Calculated properties

We ran DD-RSH-CAM on BaSr3Mg2Si4O14 (space group No. 8) and found that its calculated band gap is 8.58 eV.

We ran vdW-DF3-opt2 on Zr2CoPtCu2Al2 (space group P-4m2) and found that its density of states within about 0.4 eV of the Fermi level is 0.597 states/eV per atom.

When an antimony dopant on a tellurium site (Sb_Te) (site 4 of 6) in Mg2Cd5HgTe8 (space group No. 8) (6.25% Sb) is calculated with HSE06, the calculated gap between filled and empty levels is 0.000 eV.

When a (010)-oriented K2CaSn2S4 surface (space group No. 12) (8.1 Å film) is calculated with N12-SX, the calculated band gap is 1.99 eV.

We ran HSE06 on a neutral vacancy on the indium sublattice (V_In) in IrIn2O6 (space group No. 58) (36-atom cell, from the pure elements) (remark: doubtful: it includes the strain energy of another functional's geometry) and found that its defect formation energy is 6.47 eV.

When a (010)-oriented Y2NiGe6 surface (space group No. 38) (5.9 Å film) is calculated with r2SCAN, the work function is 4.27 eV.

We ran r2SCAN on a (010)-oriented Sc4FeBi surface (space group No. 15) (12.4 Å film) and found that its density of states within about 0.2 eV of the Fermi level is 0.912 states/eV per atom.

We ran HSE06 on a hydrogen dopant on an oxygen site (H_O) (site 2 of 3) in BaSrAl4O8 (space group No. 44) (3.12% H) and found that its calculated widest gap near the Fermi level is 5.907 eV and its calculated gap between filled and empty levels is 0.000 eV.